With ωB97X-D3(BJ), we obtain for the reactant complex (RC) for the insertion reaction MoO2Cl2 + GeH2 → MoO2(GeH2Cl)Cl in the gas phase (singlet spin state) a Mo-Cl distance (bond that the reaction breaks) of 2.30 Å, a Mo-Cl Mayer bond order (bond that the reaction breaks) of 1.02, a Mo-Ge distance (bond that the reaction forms) of 2.75 Å, a Mo-Ge Mayer bond order (bond that the reaction forms) of 0.42, a Ge-Cl distance (bond that the reaction forms) of 3.81 Å and a Ge-Cl Mayer bond order (bond that the reaction forms) of 0.00. Calculations on the gas-phase MoHCl4···BH3 adduct formed prior to ligand exchange to MoH2Cl3 and BH2Cl (S = 1/2) with ωB97X-V yield a Mo-Cl distance (bond that the reaction breaks) of 2.26 Å, a Mo-Cl Mayer bond order (bond that the reaction breaks) of 1.18, a B-H distance (bond that the reaction breaks) of 1.27 Å, a B-H Mayer bond order (bond that the reaction breaks) of 0.60, a Mo-H distance (bond that the reaction forms) of 1.92 Å and a Mo-H Mayer bond order (bond that the reaction forms) of 0.33. With ωB97X-D3(BJ), we obtain for the reactant complex of the gas-phase protolysis MoOCl2F2 + HF → MoOClF3 + HCl (singlet) a Mo-Cl distance (bond that the reaction breaks) of 2.32 Å, a Mo-Cl Mayer bond order (bond that the reaction breaks) of 0.97, a H-F distance (bond that the reaction breaks) of 0.94 Å, a H-F Mayer bond order (bond that the reaction breaks) of 0.91, a Mo-F distance (bond that the reaction forms) of 2.55 Å and a Mo-F Mayer bond order (bond that the reaction forms) of 0.20. Calculations on the protolytic elimination of HCl from Mo(NH2)Cl3 + NH3 to form Mo(NH2)2Cl2 in the gas phase with ωB97X-D3(BJ) yield a Mo-Cl distance (reacting bond in the first reactant) of 2.25 Å, a Mo-Cl Mayer bond order (reacting bond in the first reactant) of 1.11, a Hirshfeld charge on the Mo in the first reactant of 0.65 e, a H-N distance (reacting bond in the second reactant) of 1.01 Å and a H-N Mayer bond order (reacting bond in the second reactant) of 1.00. With ωB97X-D3(BJ), we obtain for the reactant complex of the gas-phase protolysis MoOCl4 + CH3SH → MoO(CH3S)Cl3 + HCl (singlet) a Mo-Cl distance (bond that the reaction breaks) of 2.29 Å, a Mo-Cl Mayer bond order (bond that the reaction breaks) of 1.05, a H-S distance (bond that the reaction breaks) of 1.34 Å, a H-S Mayer bond order (bond that the reaction breaks) of 0.95, a Mo-S distance (bond that the reaction forms) of 2.83 Å and a Mo-S Mayer bond order (bond that the reaction forms) of 0.43. With ωB97X-D3(BJ), we obtain for the gas-phase MoOCl3···Al(C2H5)3 adduct formed prior to ligand exchange to MoO(C2H5)Cl2 and Al(C2H5)2Cl (S = 1/2) a Mo-Cl distance (bond that the reaction breaks) of 2.24 Å, a Mo-Cl Mayer bond order (bond that the reaction breaks) of 1.12, a Al-C distance (bond that the reaction breaks) of 1.98 Å, a Al-C Mayer bond order (bond that the reaction breaks) of 0.95, a Mo-C distance (bond that the reaction forms) of 3.55 Å and a Mo-C Mayer bond order (bond that the reaction forms) of 0.00.